DFT results

Calculations on W₂KO₄F₅ (space group C2/c) with HSE06+D3 yield a calculated direct gap Eg^dir of 5.54 eV, a calculated E_gap with SO coupling of 4.42 eV, a volumetric mass density of 4.96 g cm⁻³ and a ΔE vs. competing phases of 36 meV per atom.
With LDA, we obtain for the (010) surface of YGe₃ (space group Cmcm) a surface energy of 1.2 J m⁻².
With r²SCAN, we obtain for the (101̄0) surface of Al₃RuCo₂ (space group P3̄m1) (no spin) a work function Φ of 4.6 eV.
With r²SCAN, we obtain for Zn₇Cu₃Ni₁₂RbTe₂ (space group P4/mmm) a shear modulus of 38 GPa and a Young's modulus (Y) of 99 GPa.